formula, system, functional, remark, result
amorphous Al2O3 film surface with an areal OH density of 7.2/nm², "reaction C8H11O3Si* + H2 → C8H12O3Si + H* at a full inhibitor layer of trimethoxy(phenyl)silane (bound by SiPh(OMe)3 + H* → SiC8H11O2* + CH4O; 1.8 per nm²), slab cell with a surface area of 1.11 nm²", rev-vdW-DF2//r2SCAN+rVV10, r2SCAN+rVV10 missed its lab check on layers' densities and losses; one patch of a glass that a learned potential made; other bonds change too; the slab has a lower form, E(adsorbed products) − E(separated reactants) 1.28 eV; reaction energy from the separated reactants to the separated products 2.89 eV; desorption energy of the gaseous by-product 1.61 eV
"amorphous Si3N4 with 4.3 NH2 and 4.3 NH per nm², carrying the product of N-H* + Ru(cymene)(chd) → N-Ru(cymene)(chd·H)*", "reaction Ru(cymene)(chd·H)* + H2 → RuH(cymene)(chd·H)* + H* (with that H on an atom that held the fragment), 1.16 nm² cell", rev-vdW-DF2//r2SCAN+rVV10, not checked against measurements; its edge-sharing tetrahedra may be unusually reactive; one patch of a glass that a learned potential made; the reference surface relaxed to a lower form; the slab has a lower form; the surface rearranged as it relaxed, E(adsorbed products) − E(separated reactants) 0.24 eV